First-principles data

crystal & symmetry & theory & formation enthalpy [eV/atom] \\
\hline
CeCuGe$_2$ & Cmcm & r2SCAN & -0.62 \\
ordered YIn$_{0.75}$Ga$_{0.25}$ & P4/mmm & r2SCAN & -0.61 \\
yttrium orthoarsenate & P2$_1$/c & r2SCAN & -2.57 \\
Pt2Bi3Sb & P21 & r2SCAN+rVV10 & -0.33 \\